Task: estimate the RPBE on r2SCAN geometries result for one impact of a neutral 8 eV He atom on clean (100) surface of tungsten (incident along the normal, on a line that passes 0.90 Å from W at the top and 1.31 Å from W 1.5 Å below the top, slab at 0 K, at the moment of the greatest force on the projectile) (remark: not checked against measurements; one trajectory, not a mean).
Answer: potential energy (relative to the slab at rest and the projectile far away) 6.13 eV

Task: estimate the PBEsol on r2SCAN geometries result for one impact of a neutral 6.8 eV Xe atom on clean (111) surface of platinum (snapshot at maximum force on the projectile, 30° off normal, 0 K slab, initial line of flight 0.92 and 1.86 Å from two outermost-layer Pt atoms) (remark: not checked against measurements; one trajectory, not a mean).
Answer: potential energy (relative to the slab at rest and the projectile far away) 3.14 eV

Task: estimate the RPBE on r2SCAN geometries result for one impact of a neutral 50 eV Ar atom on Si(100)-(2×1) with Cl-saturated dimers (1 Cl on each dimer Si) (incident at 55° from the normal, on a line that passes 1.76 Å from Cl 1.9 Å above the top and 0.50 Å from Cl 1.9 Å above the top, slab at 0 K, at the moment of the greatest force on the projectile) (remark: not checked against measurements; one trajectory, not a mean).
Answer: potential energy (relative to the slab at rest and the projectile far away) 21.77 eV

Task: estimate the PBEsol on r2SCAN geometries result for one impact of a neutral 25 eV Ar atom on chlorinated monoclinic HfO2(-111), with 2.3 terminal Cl and 6.9 bridging Cl per nm² (incident along the normal, aimed at a point 0.1 Å from the highest Hf atom, on a line that passes 0.10 Å from Hf at the top and 1.27 Å from O 1.5 Å below the top, slab at 0 K, at the moment of the greatest force on the projectile) (remark: not checked against measurements; one trajectory, not a mean).
Answer: potential energy (relative to the slab at rest and the projectile far away) 17.42 eV